We ran r²SCAN on Co5 Ga4 Y2 in #69 and found that its magnetization is 0.32 T and its spin polarisation at the Fermi level is 33 %. When Np1 O6 Sc1 Y1 in #163 is calculated with r2SCAN+U, the magnetization is 0.094 T. We ran r²SCAN on B2 Co6 Ge1 in #71 and found that its magnetization is 0.98 T and its spin polarisation at the Fermi level is -41 %. When Eu1 Os2 P2 in #139 is calculated with r²SCAN, the magnetization is 0.90 T and the spin polarisation at the Fermi level is 35 %. We ran r²SCAN on Cr1 Ni2 Pd6 in #69 and found that its magnetization is 0.057 T and its spin polarisation at the Fermi level is 68 %. We ran r2SCAN+rVV10 on Am1 Cs1 P1 S4 in #11 and found that its magnetization is 0.44 T. We ran r2SCAN+rVV10 on Te4 Ti2 Zr1 in #12 and found that its magnetization is 0.11 T and its spin polarisation at the Fermi level is 16 %. We ran r²SCAN on Co1 Fe2 Se4 in #8 and found that its magnetization is 0.097 T and its spin polarisation at the Fermi level is 70 %. We ran r²SCAN on Ge1 Nb2 Ni3 in #194 and found that its magnetization is 0.45 T and its spin polarisation at the Fermi level is 9 %. When Ni1 Sb1 Sr1 in #194 is calculated with r2SCAN+rVV10, the magnetization is 0.043 T and the spin polarisation at the Fermi level is -57 %. We ran r²SCAN on Cd1 F8 Na2 Tl1 in #47 and found that its magnetization is 0.076 T and its spin polarisation at the Fermi level is -99 %. When Cs2TlYbF6 in Fm-3m is calculated with r²SCAN, the magnetization is 0.053 T.